First-principles data

r²SCAN predicts that SiO2 (silicon dioxide) (P3121) (alpha-quartz form, [10-1-1] tensile test, cell otherwise relaxed) (remark: this method missed its lab check; the functionals may not fail in the same way; the indices depend on the axes' setting, which may be turned 180° about c from the usual one) has an ideal strength normalized by Young's modulus of 0.040.
r²SCAN predicts that GeTe (germanium monotelluride) (R3m) (polar rhombohedral structure, in tension along [10-10], other stresses relaxed) (remark: this method missed its lab check; the functionals may not fail in the same way) has an ideal strength normalized by Young's modulus of 0.017.